bare Rh(111), Cl atom (in Cl4W; bonded to W) of the adsorbed product of the step WCl5 → WCl4* + Cl*, coverage 1.01 per nm² by PBEsol ΔSCF on r²SCAN+rVV10 geometries (remark: not checked against measurements; the product may have lower forms) => Cl 2p3/2 BE shift (after adding the work function of the surface without adsorbates, reference: Cl attached to H in HCl vapor) -3.82 eV
amorphous HfO2 with 6.7 OH per nm², Cl atom (bonded to Si; accepting 2 H bonds from O) of intact adsorbed SiH3Cl, coverage 0.84 per nm² by r²SCAN ΔSCF on r²SCAN+rVV10 geometries (remark: not checked against measurements; one small patch, and a learned potential made the glass; at best metastable, as a reacted form is lower) => Cl 2p3/2 core-electron binding energy shift (ΔCEBE) relative to Cl bound to Si in an isolated SiH3Cl molecule -3.51 eV, Cl 2p3/2 BE shift, initial-state part (reference: Cl bonded to Si in gas-phase SiH3Cl) -1.83 eV, final-state contribution to the Cl 2p3/2 core-level shift relative to Cl bonded to Si in gas-phase SiH3Cl -1.68 eV
clean Cu(100), Cl atom (bonded to 4 Cu of the surface) of reacted SiHCl3 (split into Cl2HSi (on Cu) and Cl (on Cu)), 0.99 nm⁻² coverage by r²SCAN ΔSCF on r²SCAN+rVV10 geometries (remark: not checked against measurements; other products may be lower) => Cl 2p3/2 BE shift (after adding the work function of the surface without adsorbates, reference: Cl attached to Si in SiHCl3 vapor) -3.39 eV, Cl 2p3/2 BE shift, initial-state part (adsorbate-free surface WF added, reference: Cl bonded to Si in gas-phase SiHCl3) 0.01 eV, electronic relaxation part of the work-function-corrected chlorine 2p3/2 XPS shift vs. Cl attached to Si in SiHCl3 vapour (Φ of the adsorbate-free surface added) -3.40 eV
bare Ir(111), Cl atom (in a molecule with no bond to the surface; bonded to Si; one of 6 alike) of intact adsorbed Si2Cl6, coverage 0.98 per nm² by r²SCAN ΔSCF on r²SCAN+rVV10 geometries (remark: not checked against measurements; at best metastable, as a reacted form is lower) => Cl 2p3/2 BE shift (after adding the work function of the surface without adsorbates, reference: Cl attached to Si in Si2Cl6 vapor) -1.08 eV, Cl 2p3/2 BE shift, initial-state part (adsorbate-free surface WF added, reference: Cl bonded to Si in gas-phase Si2Cl6) 0.53 eV, electronic relaxation part of the work-function-corrected chlorine 2p3/2 XPS shift vs. Cl attached to Si in Si2Cl6 vapour (Φ of the adsorbate-free surface added) -1.61 eV
α-cristobalite SiO2(101) with OSiMe3 and OH coverages of 2.4 and 2.4 nm⁻², Cl atom (bonded to Ta; Cl-Ta 2.32 Å; one of 4 alike) of intact adsorbed TaCl5, 0.61 nm⁻² coverage by HSE06 ΔSCF on r²SCAN+rVV10 geometries (remark: not checked against measurements; one of several forms of this termination) => Cl 2p3/2 binding energy shift with respect to the mean Cl bonded to Ta in the free TaCl5 molecule (5 atoms) -2.06 eV
β-Si3N4(0001) with 6.0 NH2 and 6.0 NH per nm², Cl atom (in BClH3N2; bonded to B; accepting an H bond from N) of the adsorbed product of the step N-BCl2* + N2H4 → N-BCl(NHNH2)* + HCl (earlier: BCl3 binds at N-H and loses Cl as HCl), coverage 0.67 per nm² by HSE06 ΔSCF on r²SCAN+rVV10 geometries (remark: not checked against measurements; the product may have lower forms) => Cl 2p3/2 core-electron binding energy shift (ΔCEBE) relative to Cl bound to B in an isolated BCl3 molecule -3.02 eV
AlN(10-10), with one F on each top Al and one H on each top N, Cl atom (in ClH2Si; bonded to Si) of reacted SiH2Cl2 (split into ClFH2Si (with F from the slab, with no bond to the surface) and Cl (on Al)), 1.08 nm⁻² coverage by PBEsol ΔSCF on r²SCAN+rVV10 geometries (remark: not checked against measurements; other products may be lower) => Cl 2p3/2 core-electron binding energy shift (ΔCEBE) relative to Cl bound to Si in an isolated SiH2Cl2 molecule -0.24 eV
clean α-Al2O3(1-102), Cl atom (bonded to Si, and to Al of the surface) of intact adsorbed SiMe3Cl, 0.82 nm⁻² coverage by r²SCAN ΔSCF on r²SCAN+rVV10 geometries (remark: not checked against measurements; at best metastable, as a reacted form is lower) => Cl 2p3/2 binding energy shift relative to Cl bonded to Si in gas-phase trimethylchlorosilane 0.23 eV, initial-state part of the Cl 2p3/2 shift (relative to Cl bonded to Si in gaseous SiMe3Cl) 1.36 eV, final-state (screening) part of the Cl 2p3/2 shift (relative to Cl bonded to Si in gaseous SiMe3Cl) -1.13 eV
bare Ru(0001), Cl atom (in Cl4W; bonded to W, and to Ru of the surface; one of 3 alike) of reacted WCl6 (split into Cl4W (on Ru) and 2 × Cl (on Ru)), coverage 0.99 per nm² by PBEsol ΔSCF on r²SCAN+rVV10 geometries (remark: not checked against measurements; other products may be lower) => Cl 2p3/2 BE shift (after adding the work function of the surface without adsorbates, reference: Cl attached to W in WCl6 vapor) -1.58 eV
hydroxyl-terminated hexagonal La2O3(0001) with a surface OH density of 10.0 nm⁻², Cl atom (bonded to 3 La of the surface) of reacted Cl2 (split into 2 × Cl (on La)), 0.83 nm⁻² coverage by r²SCAN ΔSCF on r²SCAN+rVV10 geometries (remark: not checked against measurements; one of several forms of this termination; the surface is metastable, as it has a lower form; other products may be lower; a little less sure, as it converged slowly) => ΔBE(Cl 2p3/2) vs. Cl bonded to Cl in Cl2(g) -5.85 eV, final-state term of the Cl 2p3/2 CLS (ref. Cl bound to Cl in gas-phase Cl2) -1.96 eV
clean Co(0001), Cl atom (in Cl3OW; bonded to W, and to Co of the surface) of reacted WOCl4 (split into Cl3OW (on Co) and Cl (on Co)), 1.19 nm⁻² coverage by PBEsol ΔSCF on r²SCAN+rVV10 geometries (remark: not checked against measurements; other products may be lower) => Cl 2p3/2 BE shift (after adding the work function of the surface without adsorbates, reference: Cl attached to W in WOCl4 vapor) -2.01 eV
clean W(110), Cl atom (bonded to Si) of intact adsorbed SiCl4, 0.88 nm⁻² coverage by PBEsol ΔSCF on r²SCAN+rVV10 geometries (remark: not checked against measurements; at best metastable, as a reacted form is lower; a charge-transfer final state, so the main line may lie higher) => Cl 2p3/2 BE shift (after adding the work function of the surface without adsorbates, reference: Cl attached to Si in SiCl4 vapor) -1.22 eV
hydroxylated monoclinic ZrO2(-111), with 4.5 bridging OH per nm², Cl atom (bonded to Al, and to Zr of the surface; accepting an H bond from O) of intact adsorbed AlCl3, coverage 0.75 per nm² by r²SCAN ΔSCF on r²SCAN+rVV10 geometries (remark: not checked against measurements; a bond of the surface opens) => Cl 2p3/2 core-electron binding energy shift (ΔCEBE) relative to Cl bound to Al in an isolated AlCl3 molecule -2.56 eV, Cl 2p3/2 BE shift, initial-state part (reference: Cl bonded to Al in gas-phase AlCl3) -0.93 eV, final-state contribution to the Cl 2p3/2 core-level shift relative to Cl bonded to Al in gas-phase AlCl3 -1.63 eV
clean (111)-oriented Cu2O surface, Cl atom (in ClH2Si; bonded to Si, and to Cu of the surface) of reacted SiH2Cl2 (split into ClH2Si (on Cu and O) and Cl (on Cu)), 0.81 nm⁻² coverage by PBEsol ΔSCF on r²SCAN+rVV10 geometries (remark: not checked against measurements; another termination may be more stable; the surface is metastable, as it has a lower form; includes a rearrangement of the slab; other products may be lower) => Cl 2p3/2 core-electron binding energy shift (ΔCEBE) relative to Cl bound to Si in an isolated SiH2Cl2 molecule -1.15 eV
pristine (10-10)-oriented slab of wurtzite-phase ZnO, Cl atom (in Cl3Si; bonded to Si; Cl-Si 2.02 Å; one of 2 alike) of the adsorbed product of the step Si2Cl6 → SiCl3* + SiCl3* (SiCl3 = trichlorosilyl), 0.75 nm⁻² coverage by HSE06 ΔSCF on r²SCAN+rVV10 geometries (remark: not checked against measurements; the product may have lower forms) => Cl 2p3/2 core-electron binding energy shift (ΔCEBE) relative to Cl bound to Si in an isolated Si2Cl6 molecule -0.99 eV
bare Ti(0001), Cl atom (in Cl2Hf; bonded to Hf, and to 2 Ti of the surface; one of 2 alike) of reacted HfCl4 (split into Cl2Hf (on Ti) and 2 × Cl (on Ti)), coverage 0.84 per nm² by RPBE ΔSCF on r²SCAN+rVV10 geometries (remark: not checked against measurements; other products may be lower) => Cl 2p3/2 BE shift (after adding the work function of the surface without adsorbates, reference: Cl attached to Hf in HfCl4 vapor) -1.97 eV
unpassivated Si(111) surface in the 2×2 adatom–rest-atom structure, Cl atom (in Cl3Zr; bonded to Zr; one of 3 alike) of reacted ZrCl4 (split into Cl3Zr (on Si) and Cl (on Si)), 0.65 nm⁻² coverage by r²SCAN ΔSCF on r²SCAN+rVV10 geometries (remark: not checked against measurements; the real surface's full reconstruction is left out; other products may be lower) => Cl 2p3/2 core-electron binding energy shift (ΔCEBE) relative to Cl bound to Zr in an isolated ZrCl4 molecule -2.54 eV, Cl 2p3/2 BE shift, initial-state part (reference: Cl bonded to Zr in gas-phase ZrCl4) -0.86 eV, final-state contribution to the Cl 2p3/2 core-level shift relative to Cl bonded to Zr in gas-phase ZrCl4 -1.68 eV
hydroxyl-covered β-Ga2O3(010) slab with 5.8 terminal and 5.8 bridging OH per nm² of surface, Cl atom (in Cl5Si2; bonded to Si; one of 4 alike) of the adsorbed product of the step O-H* + Si2Cl6 → O-Si(SiCl3)Cl2* + HCl (SiCl3 = trichlorosilyl), 0.73 nm⁻² coverage by r²SCAN ΔSCF on r²SCAN+rVV10 geometries (remark: not checked against measurements; the product may have lower forms) => Cl 2p3/2 core-electron binding energy shift (ΔCEBE) relative to Cl bound to Si in an isolated Si2Cl6 molecule -1.47 eV, Cl 2p3/2 BE shift, initial-state part (reference: Cl bonded to Si in gas-phase Si2Cl6) -0.73 eV, final-state contribution to the Cl 2p3/2 core-level shift relative to Cl bonded to Si in gas-phase Si2Cl6 -0.74 eV
clean Ag(111), Cl atom (in Cl3Ti; bonded to Ti; one of 3 alike) of the adsorbed product of the step TiCl4 → TiCl3* + Cl*, 0.87 nm⁻² coverage by RPBE ΔSCF on r²SCAN+rVV10 geometries (remark: not checked against measurements; the product may have lower forms) => Cl 2p3/2 BE shift (after adding the work function of the surface without adsorbates, reference: Cl attached to Ti in TiCl4 vapor) -2.88 eV
bare (110)-oriented surface of rutile-structured TiO2, Cl atom (in Cl3Ti; bonded to Ti) of the adsorbed product of the step TiCl4 → TiCl3* + Cl*, 0.87 nm⁻² coverage by PBEsol ΔSCF on r²SCAN+rVV10 geometries (remark: not checked against measurements; the product may have lower forms) => Cl 2p3/2 core-electron binding energy shift (ΔCEBE) relative to Cl bound to Ti in an isolated TiCl4 molecule -1.90 eV
Si0.5Ge0.5(100)-2×1 with 1 ML of H (one on every dimer atom), Cl atom (in Cl3In; bonded to In; one of 2 alike) of reacted InCl3 (inserted into a surface Ge-Si bond), 0.82 nm⁻² coverage by PBEsol ΔSCF on r²SCAN+rVV10 geometries (remark: not checked against measurements; one random arrangement of the alloy; other products may be lower) => Cl 2p3/2 core-electron binding energy shift (ΔCEBE) relative to Cl bound to In in an isolated InCl3 molecule -3.24 eV
bare NiSi(010), in the setting Pnma, whose b is the shortest axis, Cl atom (bonded to Si) of intact adsorbed SiCl2, coverage 0.89 per nm² by r²SCAN ΔSCF on r²SCAN+rVV10 geometries (remark: not checked against measurements; the thin slab distorts; the surface is metastable, as it has a lower form; at best metastable, as a reacted form is lower) => Cl 2p3/2 BE shift (after adding the work function of the surface without adsorbates, reference: Cl attached to Si in SiCl2 vapor) -2.25 eV, Cl 2p3/2 BE shift, initial-state part (adsorbate-free surface WF added, reference: Cl bonded to Si in gas-phase SiCl2) -0.10 eV, electronic relaxation part of the work-function-corrected chlorine 2p3/2 XPS shift vs. Cl attached to Si in SiCl2 vapour (Φ of the adsorbate-free surface added) -2.15 eV
clean (110)-oriented InP surface, Cl atom (bonded to Si, and to In of the surface) of intact adsorbed SiMe3Cl, 0.68 nm⁻² coverage by PBEsol ΔSCF on r²SCAN+rVV10 geometries (remark: not checked against measurements) => Cl 2p3/2 binding energy shift relative to Cl bonded to Si in gas-phase trimethylchlorosilane -0.49 eV
non-passivated (11-20) surface of 4H-SiC, Cl atom (bonded to Hf; Cl-Hf 2.32 Å) of intact adsorbed HfCl4, 0.93 nm⁻² coverage by PBEsol ΔSCF on r²SCAN+rVV10 geometries (remark: not checked against measurements) => Cl 2p3/2 core-electron binding energy shift (ΔCEBE) relative to Cl bound to Hf in an isolated HfCl4 molecule -1.38 eV